monoclinic W2SnO8 (space group P2/c)
functional: Boltzmann equation in the hybrid HSE06
share of the lattice thermal conductivity that is tunnelling between modes at 300 K by the Boltzmann equation in HSE06: 3.59 %
ratio of the best direction's lattice thermal conductivity to the worst's at 300 K by the Boltzmann equation in HSE06: 1.39
lattice thermal conductivity in its worst direction at 300 K by the Boltzmann equation in HSE06: 7.66 W/(m K)
mean width of the phonons, as a share of their frequency, at 300 K by the Boltzmann equation in HSE06: 1.40 %
mean lattice thermal conductivity in HSE06 at 300 K: 8.9 W/(m K)

monoclinic Ca2MgB2O6 (space group C2/m)
functional: Boltzmann equation in the hybrid HSE06
share of the lattice thermal conductivity that is tunnelling between modes at 300 K by the Boltzmann equation in HSE06: 22.00 %
ratio of the best direction's lattice thermal conductivity to the worst's at 300 K by the Boltzmann equation in HSE06: 1.25
lattice thermal conductivity in HSE06 at 300 K in the worst direction: 2.61 W/(m K)
mean width of the phonons, as a share of their frequency, at 300 K by the Boltzmann equation in HSE06: 4.90 %
mean lattice thermal conductivity at 300 K by the Boltzmann equation in HSE06: 2.91 W/(m K)

triclinic BiNiO5As (space group P-1)
functional: Boltzmann equation in the hybrid HSE06
share of the lattice thermal conductivity that is tunnelling between modes at 300 K by the Boltzmann equation in HSE06: 6.04 %
mean width of the phonons, as a share of their frequency, at 300 K by the Boltzmann equation in HSE06: 2.16 %

Cu2HgSiS4 (space group Pmn21)
functional: Boltzmann equation in the hybrid HSE06
share of the lattice thermal conductivity that is tunnelling between modes at 300 K by the Boltzmann equation in HSE06: 7.85 %
mean width of the phonons, as a share of their frequency, in HSE06 at 300 K: 4.4 %
mean lattice thermal conductivity at 300 K by the Boltzmann equation in HSE06: 1.80 W/(m K)

wurtzite-stannite CdCu2GeS4 (space group Pmn21)
functional: Boltzmann equation in the hybrid HSE06
share of the lattice thermal conductivity that is tunnelling between modes at 300 K by the Boltzmann equation in HSE06: 2.79 %
ratio of the best direction's lattice thermal conductivity to the worst's at 300 K by the Boltzmann equation in HSE06: 1.37
lattice thermal conductivity in its worst direction at 300 K by the Boltzmann equation in HSE06: 3.70 W/(m K)
mean width of the phonons, as a share of their frequency, at 300 K by the Boltzmann equation in HSE06: 3.29 %
mean lattice thermal conductivity in HSE06 at 300 K: 4.5 W/(m K)

defect chalcopyrite Ga2ZnTe4
functional: Boltzmann equation in the hybrid HSE06
share of the lattice thermal conductivity that is tunnelling between modes at 300 K by the Boltzmann equation in HSE06: 0.76 %
ratio of the best direction's lattice thermal conductivity to the worst's at 300 K by the Boltzmann equation in HSE06: 1.23
lattice thermal conductivity in its worst direction at 300 K by the Boltzmann equation in HSE06: 4.89 W/(m K)
mean width of the phonons, as a share of their frequency, at 300 K by the Boltzmann equation in HSE06: 0.83 %
mean lattice thermal conductivity in HSE06 at 300 K: 5.26 W/(m K)

tetragonal AlGaSb2 (space group P-4m2)
functional: Boltzmann equation in the hybrid HSE06
share of the lattice thermal conductivity that is tunnelling between modes at 300 K by the Boltzmann equation in HSE06: 0.06 %
ratio of the best direction's lattice thermal conductivity to the worst's at 300 K by the Boltzmann equation in HSE06: 1.11
lattice thermal conductivity in its worst direction at 300 K by the Boltzmann equation in HSE06: 42.99 W/(m K)
mean width of the phonons, as a share of their frequency, at 300 K by the Boltzmann equation in HSE06: 0.40 %
mean lattice thermal conductivity at 300 K by the Boltzmann equation in HSE06: 46.04 W/(m K)
mean lattice thermal conductivity in HSE06 at 300 K in grains of 20 nm: 4.04 W/(m K)

orthorhombic HfIn2O5 (space group Pnma)
functional: Boltzmann equation in the hybrid HSE06
share of the lattice thermal conductivity that is tunnelling between modes at 300 K by the Boltzmann equation in HSE06: 27.73 %
ratio of the best direction's lattice thermal conductivity to the worst's at 300 K by the Boltzmann equation in HSE06: 1.41
lattice thermal conductivity in its worst direction at 300 K by the Boltzmann equation in HSE06: 2.05 W/(m K)
mean width of the phonons, as a share of their frequency, at 300 K by the Boltzmann equation in HSE06: 6.06 %
mean lattice thermal conductivity in HSE06 at 300 K: 2.55 W/(m K)

CaGeO3 wollastonite (space group P-1)
functional: Boltzmann equation in the hybrid HSE06
share of the lattice thermal conductivity that is tunnelling between modes at 300 K by the Boltzmann equation in HSE06: 19.66 %
ratio of the best direction's lattice thermal conductivity to the worst's at 300 K by the Boltzmann equation in HSE06: 1.34
lattice thermal conductivity in its worst direction at 300 K by the Boltzmann equation in HSE06: 2.33 W/(m K)
mean width of the phonons, as a share of their frequency, at 300 K by the Boltzmann equation in HSE06: 3.77 %
mean lattice thermal conductivity in HSE06 at 300 K: 2.81 W/(m K)

scheelite WSrO4
functional: Boltzmann equation in the hybrid HSE06
share of the lattice thermal conductivity that is tunnelling between modes at 300 K by the Boltzmann equation in HSE06: 9.66 %
ratio of the best direction's lattice thermal conductivity to the worst's at 300 K by the Boltzmann equation in HSE06: 1.04
lattice thermal conductivity in its worst direction at 300 K by the Boltzmann equation in HSE06: 2.50 W/(m K)
mean width of the phonons, as a share of their frequency, at 300 K by the Boltzmann equation in HSE06: 2.43 %
mean lattice thermal conductivity in HSE06 at 300 K: 2.57 W/(m K)
measured: thermal conductivity 3 W/(m K) (single crystal, 298 K)

scheelite-type Mo2NdNaO8
functional: Boltzmann equation in the hybrid HSE06
share of the lattice thermal conductivity that is tunnelling between modes at 300 K by the Boltzmann equation in HSE06: 14.63 %
ratio of the best direction's lattice thermal conductivity to the worst's at 300 K by the Boltzmann equation in HSE06: 1.25
lattice thermal conductivity in its worst direction at 300 K by the Boltzmann equation in HSE06: 1.91 W/(m K)
mean width of the phonons, as a share of their frequency, at 300 K by the Boltzmann equation in HSE06: 3.08 %
mean lattice thermal conductivity in HSE06 at 300 K: 2.23 W/(m K)

double perovskite WNiBa2O6
functional: Boltzmann equation in the hybrid HSE06
share of the lattice thermal conductivity that is tunnelling between modes at 300 K by the Boltzmann equation in HSE06: 5.08 %
mean width of the phonons, as a share of their frequency, at 300 K by the Boltzmann equation in HSE06: 1.48 %

rhombohedral HgSnB2O6 (space group R-3)
functional: Boltzmann equation in the hybrid HSE06
share of the lattice thermal conductivity that is tunnelling between modes at 300 K by the Boltzmann equation in HSE06: 3.60 %
ratio of the best direction's lattice thermal conductivity to the worst's at 300 K by the Boltzmann equation in HSE06: 1.77
lattice thermal conductivity in HSE06 at 300 K in the worst direction: 3.90 W/(m K)
mean width of the phonons, as a share of their frequency, at 300 K by the Boltzmann equation in HSE06: 1.39 %
mean lattice thermal conductivity at 300 K by the Boltzmann equation in HSE06: 5.89 W/(m K)

orthorhombic Ti2CaO4 (space group Cmcm)
functional: Boltzmann equation in the hybrid HSE06
share of the lattice thermal conductivity that is tunnelling between modes at 300 K by the Boltzmann equation in HSE06: 3.95 %
mean width of the phonons, as a share of their frequency, in HSE06 at 300 K: 1.4 %

trirutile MgSb2O6
functional: Boltzmann equation in the hybrid HSE06
share of the lattice thermal conductivity that is tunnelling between modes at 300 K by the Boltzmann equation in HSE06: 1.00 %
ratio of the best direction's lattice thermal conductivity to the worst's at 300 K by the Boltzmann equation in HSE06: 1.19
lattice thermal conductivity in HSE06 at 300 K in the worst direction: 26.98 W/(m K)
mean width of the phonons, as a share of their frequency, at 300 K by the Boltzmann equation in HSE06: 0.70 %
mean lattice thermal conductivity at 300 K by the Boltzmann equation in HSE06: 28.71 W/(m K)

rhombohedral ZnPrPO
functional: Boltzmann equation in the hybrid HSE06
share of the lattice thermal conductivity that is tunnelling between modes at 300 K by the Boltzmann equation in HSE06: 1.48 %
ratio of the best direction's lattice thermal conductivity to the worst's at 300 K by the Boltzmann equation in HSE06: 1.75
lattice thermal conductivity in its worst direction at 300 K by the Boltzmann equation in HSE06: 6.24 W/(m K)
mean width of the phonons, as a share of their frequency, at 300 K by the Boltzmann equation in HSE06: 1.97 %
mean lattice thermal conductivity in HSE06 at 300 K: 9.38 W/(m K)

Zn2GeSe4 (space group I-42m)
functional: Boltzmann equation in the hybrid HSE06
share of the lattice thermal conductivity that is tunnelling between modes at 300 K by the Boltzmann equation in HSE06: 1.14 %
ratio of the best direction's lattice thermal conductivity to the worst's at 300 K by the Boltzmann equation in HSE06: 1.66
lattice thermal conductivity in its worst direction at 300 K by the Boltzmann equation in HSE06: 5.44 W/(m K)
mean width of the phonons, as a share of their frequency, at 300 K by the Boltzmann equation in HSE06: 1.00 %
mean lattice thermal conductivity in HSE06 at 300 K: 6.6 W/(m K)

rhombohedral V2Mg3O8 (space group R-3m)
functional: Boltzmann equation in the hybrid HSE06
share of the lattice thermal conductivity that is tunnelling between modes at 300 K by the Boltzmann equation in HSE06: 7.14 %
ratio of the best direction's lattice thermal conductivity to the worst's at 300 K by the Boltzmann equation in HSE06: 1.29
lattice thermal conductivity in its worst direction at 300 K by the Boltzmann equation in HSE06: 6.51 W/(m K)
mean width of the phonons, as a share of their frequency, at 300 K by the Boltzmann equation in HSE06: 1.88 %
mean lattice thermal conductivity at 300 K by the Boltzmann equation in HSE06: 7.13 W/(m K)
mean lattice thermal conductivity in HSE06 at 300 K in grains of 20 nm: 3.57 W/(m K)

orthorhombic La2SiN3 (space group Cmce)
functional: Boltzmann equation in the hybrid HSE06
share of the lattice thermal conductivity that is tunnelling between modes at 300 K by the Boltzmann equation in HSE06: 19.97 %
mean width of the phonons, as a share of their frequency, at 300 K by the Boltzmann equation in HSE06: 3.51 %

tetragonal ZnCdMg2S4 (space group I-42m)
functional: Boltzmann equation in the hybrid HSE06
share of the lattice thermal conductivity that is tunnelling between modes at 300 K by the Boltzmann equation in HSE06: 1.24 %
ratio of the best direction's lattice thermal conductivity to the worst's at 300 K by the Boltzmann equation in HSE06: 1.33
lattice thermal conductivity in its worst direction at 300 K by the Boltzmann equation in HSE06: 8.64 W/(m K)
mean width of the phonons, as a share of their frequency, at 300 K by the Boltzmann equation in HSE06: 1.12 %
mean lattice thermal conductivity in HSE06 at 300 K: 10.6 W/(m K)

orthorhombic Nd2O5C (space group Cmcm)
functional: Boltzmann equation in the hybrid HSE06
share of the lattice thermal conductivity that is tunnelling between modes at 300 K by the Boltzmann equation in HSE06: 9.61 %
ratio of the best direction's lattice thermal conductivity to the worst's at 300 K by the Boltzmann equation in HSE06: 1.17
lattice thermal conductivity in its worst direction at 300 K by the Boltzmann equation in HSE06: 3.10 W/(m K)
mean width of the phonons, as a share of their frequency, at 300 K by the Boltzmann equation in HSE06: 5.20 %
mean lattice thermal conductivity at 300 K by the Boltzmann equation in HSE06: 3.29 W/(m K)
mean lattice thermal conductivity in HSE06 at 300 K in grains of 20 nm: 1.77 W/(m K)

LuAP (AlLuO3)
functional: Boltzmann equation in the hybrid HSE06
share of the lattice thermal conductivity that is tunnelling between modes at 300 K by the Boltzmann equation in HSE06: 4.92 %
ratio of the best direction's lattice thermal conductivity to the worst's at 300 K by the Boltzmann equation in HSE06: 1.13
lattice thermal conductivity in its worst direction at 300 K by the Boltzmann equation in HSE06: 9.79 W/(m K)
mean width of the phonons, as a share of their frequency, at 300 K by the Boltzmann equation in HSE06: 1.45 %
mean lattice thermal conductivity in HSE06 at 300 K: 10.6 W/(m K)
measured: thermal conductivity 11 W/(m K) (perovskite, single crystal, undoped, approximate literature average)

orthorhombic BeY2CaO5 (space group Pna21)
functional: Boltzmann equation in the hybrid HSE06
share of the lattice thermal conductivity that is tunnelling between modes at 300 K by the Boltzmann equation in HSE06: 33.45 %
ratio of the best direction's lattice thermal conductivity to the worst's at 300 K by the Boltzmann equation in HSE06: 1.13
lattice thermal conductivity in its worst direction at 300 K by the Boltzmann equation in HSE06: 2.04 W/(m K)
mean width of the phonons, as a share of their frequency, at 300 K by the Boltzmann equation in HSE06: 3.60 %
mean lattice thermal conductivity in HSE06 at 300 K: 2.18 W/(m K)